DFT results

According to DFT (r2SCAN), orthorhombic Ca2Pd2Ge [Fdd2] has a density of 5.67 g/cm³, an energy above competing phases of -17 meV/atom, a cohesive energy of 4.07 eV/atom and a states at Fermi level of 0.23 per eV per atom.

At the DFT (r2SCAN) level, tetragonal BeHfTe [P4/nmm] shows a density of 7.77 g/cm³, an energy above competing phases of 598 meV/atom, a cohesive energy of 4.23 eV/atom and a states at Fermi level of 0.14 per eV per atom.

At the r2SCAN+rVV10 level, Te-I shows a density of 6.19 g/cm³, an energy above competing phases of -2 meV/atom and a cohesive energy of 2.51 eV/atom. Experiment gives Te (P3121) a density of 6.24 g/cm³ (hexagonal (trigonal symmetry), 298 K) and a cohesive energy of 2.038 eV per atom (standard enthalpy of atomization).

At the DFT (r2SCAN) level, monoclinic Zn24Ga24PO24N23 [Cm] shows a density of 5.82 g/cm³, an energy above competing phases of 93 meV/atom and a cohesive energy of 4.03 eV/atom.

At the r2SCAN+rVV10 level, rhombohedral Bi3InTe6 [R3m] shows a density of 6.97 g/cm³, an energy above competing phases of 16 meV/atom and a cohesive energy of 2.80 eV/atom.

According to DFT (r2SCAN), ThZn12 [I4/mmm] has a density of 8.35 g/cm³, an energy above competing phases of 14 meV/atom, a cohesive energy of 2.00 eV/atom and a states at Fermi level of 0.25 per eV per atom.

At the r2SCAN+rVV10 level, Cs3OI [Pm-3m] shows a density of 4.62 g/cm³ and a cohesive energy of 2.76 eV/atom.

According to r2SCAN+U, orthorhombic In11TiW12O48 [Cmmm] has a density of 8.21 g/cm³ and an energy above competing phases of 5 meV/atom.